Computed values

compound; space group; case; theory; surface energy [J/m²]
Sn5Sr3; Cmcm, No. 63; (101) surface plane; DFT-r2SCAN; 0.52
CuMn2Te4; Fd-3m; (210) surface; DFT-r2SCAN; 0.42
CoC6N6H3; P-31m, No. 162; (10-10) surface plane, no spin; r2SCAN+rVV10; 0.36
Al2Cu5Pd; Pbam, No. 55; (041) surface plane; DFT-r2SCAN; 1.46